| compound | symmetry | case | theory | result |
|---|---|---|---|---|
| TiCoAgAl | P4mm | -1.2% biaxial strain in the (001) plane | PBEsol | N(E) within ~0.2 eV of EF 0.882 states/eV per atom; strain energy 1.421 meV per atom; avg. in-plane stress (+ = tension) -1.357 GPa |
| orthorhombic TiVGe2Si2 | F222 | - | LDA | N(E) within ~0.2 eV of EF 0.337 states/eV per atom |
| TaNbCo6 | P-6m2 | +0.75% uniaxial strain along [11-20] | rSCAN | N(E) within ~0.2 eV of EF 0.869 states/eV per atom |
| tetragonal AuSn3 | I4/mmm | - | PBEsol | N(E) within ~0.2 eV of EF 0.464 states/eV per atom |